{"compound": "CaSrSiGeN₂", "space_group": "Pm", "method": "N12", "remark": "doubtful: the cell and its end members may not have kept one structure", "mixing energy relative to SrCaGe₂N₂ and SrCaSi₂N₂ in the P21/m structure [meV/atom]": 17.56}